DFT results

With PBEsol, we obtain for the TiW$_7$ (010) surface [#65] (4.5 Å slab) a γ$_{surf}$ of 3.3 J/m^2. With PBE, we obtain for the B2 NiAl (110) surface [#221] (10.2 Å slab) a γ$_{surf}$ of 1.6 J/m^2. With MACE-MPA-0 (machine-learned potential), we obtain for the ordered RuGe$_{0.5}$Si$_{0.5}$ (001) surface [#4] (14.5 Å slab) a γ$_{surf}$ of 1.9 J/m^2. Calculations on the BeTa$_2$ (101) surface [#140] (9.4 Å slab) with revPBE (remark: doubtful: it includes the strain energy of another functional's geometry) yield a γ$_{surf}$ of 3.0 J/m^2.